DFT results

crystal, system, theory, remark, result
bare TiN(100) surface, "reaction MoO2(acac)2 → C10H13MoO6* + H* (by C-H scission, on the surface's metal atoms; MoO2(acac)2 = bis(acetylacetonato)dioxomolybdenum) at a full inhibitor layer of aniline (bound by aniline → C6H6N* + ½ H2; 4.5 per nm²), less one molecule per cell,, slab cell with a surface area of 1.78 nm²", rev-vdW-DF2//r²SCAN+rVV10, "not checked against measurements; from a constrained structure, not a true saddle; other bonds change too", "ΔE_TS (vs. separated reactants) 0.41 eV; transition-state destabilization by the inhibitor (positive if raised), inhibited minus uninhibited surface at their respective best sites 3.80 eV"
amorphous HfO2 with 6.7 OH per nm², "reaction O-H* + HfCpCl3 → O-Hf(C5H5)Cl2* + HCl (HfCpCl3 = trichloro(cyclopentadienyl)hafnium) at a full inhibitor layer of butanethiol (bound by BuSH + OH* → C4H9S* + H2O; 3.3 per nm²), 1.19 nm² cell", HSE06-D3(BJ)//r²SCAN+rVV10, "not checked against measurements; from a constrained structure, not a true saddle; one patch of a glass that a learned potential made", "ΔE_TS (vs. separated reactants) -0.44 eV; E_a from the adsorbed state 1.06 eV; transition-state destabilization by the inhibitor (positive if raised), inhibited minus uninhibited surface at their respective best sites 0.97 eV"